DFT results

Within r2SCAN on HSE06 geometries, Sr_La-H_i in A-La2O3 (charge -1, spin 1/2, about Cs symmetry, nucleus: La with 7 O at 2.32 to 2.81 Å, 4.76 Å from the atom with the most spin) (remark: this charge is never the stable one; the isotropic part lacks core polarization) is found to have a ¹³⁹La isotropic hyperfine coupling constant of 27.9 MHz and an anisotropic HF constant b of ¹³⁹La (defined by A∥ = a + 2b) of 3.97 MHz.